| Compound | Space group | System | Method | Remark | Result |
|---|---|---|---|---|---|
| monoclinic NbS$_{2}$Br$_{2}$ | C2/m | freestanding sheet, 3 layers | MACE-MPA-0+D3(BJ) (machine-learned potential) | - | cleavage energy E$_{cl}$ 0.39 J/m2 |
| tetragonal Ta$_{2}$V$_{2}$GeSi | P4mm | In-on-Ge substitution (In$_{Ge}$), 1 in 4 | PBEsol | - | mean density of states in a window of roughly ±0.4 eV centred on E$_{F}$ 0.534 states/eV per atom |
| hexagonal Hf$_{5}$In | P$\bar{6}$2m | - | HSE06 | - | mean density of states in a window of roughly ±0.2 eV centred on E$_{F}$ 0.506 states/eV per atom |
| Ba3WO6 | P21/c | N substituting for O (site 1 of 3), 4.17% N | r2SCAN | - | cell spin magnetic moment 1 μB; maximum local spin moment 0.668 μB |
| Mg2InPN4 | Pmn21 | - | PET-OMat-S (machine-learned potential) | - | Voigt–Reuss–Hill shear modulus 79.80 GPa; E$_{Hill}$ 200.9 GPa; Poisson's ratio from the Hill-averaged bulk and shear moduli 0.259; v$_{L}$ (polycrystal) 7.591 km/s; S-wave velocity of the polycrystalline material 4.332 km/s; Debye temperature from elastic wave velocities 622.2 K |
| tetragonal PdNiZn$_{5}$ | P4/mmm | neutral native Zn interstitial (Zn$_{i}$), 28-atom cell, from the pure elements | HSE06 | doubtful: it includes the strain energy of another functional's geometry | E$_{f}$ -0.48 eV |
| cubic V$_{6}$MnIn | Pm$\bar{3}$ | neutral antisite vanadium on the In sublattice, 32-atom cell, from the pure elements | r2SCAN+rVV10 | - | E$_{f}$ -0.77 eV |
| orthorhombic Au$_{3}$Sb$_{2}$(010) surface | Ibam | 17.0 Å film | HSE06 | doubtful: it includes the strain energy of another functional's geometry | surface formation energy 0.39 J/m2 |
| rhombohedral La$_{2}$CoRhO$_{6}$(11$\bar{2}$0) surface | R$\bar{3}$ | 11.2 Å film | r2SCAN | - | net magnetization 0.40 Bohr magnetons per atom |
| rhombohedral Au$_{2}$CuZn$_{4}$(0001) surface | R$\bar{3}$m | 13.6 Å film | HSEsol | doubtful: it includes the strain energy of another functional's geometry | surface formation energy 0.93 J/m2 |
| W2S2SeTe | Cm | sheet, 1 layer | N12-SX | doubtful | electron affinity χ 3.62 eV |
| tetragonal RhCoNiAl$_{3}$(110) surface | P4mm | 4.1 Å film | PBEsol | - | net magnetization 0.00 Bohr magnetons per atom |
| trigonal RbKCd$_{2}$As$_{2}$(11$\bar{2}$0) surface | P$\bar{3}$m1 | 9.0 Å film | PBEsol | - | ionization potential 3.81 eV |
| Mg3ScRu2Ir2Zn4 | Cm | - | r2SCAN | - | mean density of states in a window of roughly ±0.4 eV centred on E$_{F}$ 0.488 states/eV per atom; formation energy referenced to the Amm2 phases of Mg$_{2}$RuIrZn$_{2}$ and Sc$_{2}$RuIrZn$_{2}$ -19.27 meV/atom |
| rhombohedral Mn$_{3}$Ge | R$\bar{3}$m | - | SOGGA11 | - | volume 12.9 A^3/atom |
| 2H-NbS2 | P63/mmc | Mn substituting for Nb, 1 in 8 | HSE06 | doubtful: the cells may be in different spin or electronic states, so their differences needn't come from the stated change | mean density of states in a window of roughly ±0.4 eV centred on E$_{F}$ 0.227 states/eV per atom; spin polarization near the Fermi level -61.72 %; cell spin magnetic moment 3.735 μB |